Computed values

compound	symmetry	system	method	result
D019 yttrium trialuminide	P63/mmc	Zn substituting for Al (Zn_Al), 1/18 substitution	DFT-PBEsol	density of states within about 0.4 eV of the Fermi level 0.366 states/eV per atom
YRu2Si2	I4/mmm	-	DFT-PBEsol	density of states within about 0.4 eV of the Fermi level 0.517 states/eV per atom
ThCr2Si2	I4/mmm	neutral Th self-interstitial (Th_i), supercell size: 25 atoms	DFT-PBEsol	density of states within about 0.4 eV of the Fermi level 0.893 states/eV per atom; net spin moment of the cell 0.000 μB; largest spin moment on one atom 0.000 μB
Hf4CN3	Pm-3m	S substituting for C (S_C), 1/4 substitution	DFT-PBEsol	density of states within about 0.4 eV of the Fermi level 0.296 states/eV per atom